Calculated properties

Compound, Space group, System, measured, Theory, Remark, Computed band gap [eV]
Al5NbTi2, I4/mmm, "+2.25% shear, axes [100] and [001]", -, PBEsol, -, 0.00
Ag2O3, Fdd2, -, -, GW (G0W0@HSE06), -, 1.88
AlYCl6, C2, biaxially strained by -2% in the (001) plane, -, B3LYP, -, 6.30
GaInZnO4, Imma, -, GaInZnO4 (R-3m): band gap = 3.5 eV (single crystal), GW (G0W0@HSE06), -, 3.93
CsAuHgO2, Cmme, -, -, HSE06, -, 1.99
FeMnNi2, P4/mmm, -, -, HSE12, -, 0.00
InS, Pnnm, [001] axis strained uniaxially by +0.5%, "unstrained InS (β, orthorhombic, Pnnm): band gap = 2.07 eV (indirect)", PBEsol, doubtful: it relaxed to a cell whose proportions differ from the given one's by over 8%, 0.80
HfTe2, P63mc, -, -, vdW-DF3-opt2, -, 0.00
NiTa2Cl12, P-1, -1.2% uniaxial strain along [100], -, HSE06, -, 3.56
Al2Te3, I41md, [110] axis strained uniaxially by +1.2%, unstrained Al2Te3 (phase not stated): band gap = 2.4 eV, revPBE0, -, 3.14
Nb3Si2, P4/mbm, biaxially strained by -3% in the (110) plane, -, SCAN, -, 0.00
MgAg2SiTe3S, P1, -, -, PBEsol, -, 0.95
Pd12Nb3Ti, P-3m1, in the Zr3TiPd12 lattice, -, PBEsol, -, 0.00
SnTl4Se8, R3m, "-2.25% [0001] uniaxial strain, lateral dimensions fixed", -, r²SCAN, -, 0.00
InB2As3, P63/m, -, -, HSE06, -, 0.00
COTe, R3m, at 0.5 GPa, -, HSE06+D3, -, 3.72
SnAu2Sb, P4/mmm, [110] axis strained uniaxially by +0.8%, -, HSE06, -, 0.00
PbCoGdSi2, Aem2, -, -, HSE06, -, 0.00
Sr2CuSb2O8, C2/m, -, -, LDA, -, 0.00
SrBiFeNbO6, R3, -, -, rSCAN, -, 0.57
C4H12Br6O4Ta2, P-1, -, -, BEEF-vdW, -, 2.55
Au3CuMn2, Cmmm, -, -, PBEsol+DMFT, -, 0.00
Al2AgCuS3Te, P1, "P1-type order, 67% pairs of dissimilar atoms", -, SCAN0, -, 3.44
C6H4F4Br2P2, P-1, at 3 GPa, -, HSE06+D3, -, 3.27
ordered InP0.25As0.5Sb0.25, I-4, -, -, HSE06, -, 0.45
double perovskite WMnBa2O6, -, -, -, LDA, not the ground state, 0.00
Ni3VSe4, P-42m, biaxially strained by +2% in the (001) plane, -, PBEsol, -, 0.00
Cd3S2Te, P63mc, -, -, ωB97X, -, 4.95
Au7Fe, Fm-3m, -, -, BEEF-vdW, -, 0.00
delafossite YCuO2, R-3m, "+2.4% biaxial strain in the (10-10) plane, other dimensions held", unstrained YCuO2 (phase not stated): optical gap = 3.5 eV, PBEsol, -, 2.45
Sr2CuCrO3S, Pmmn, spins parallel, -, HSE06, doubtful, 2.56
CBr3F, Pnma, at 3 GPa, -, DD-RSH-CAM, -, 6.03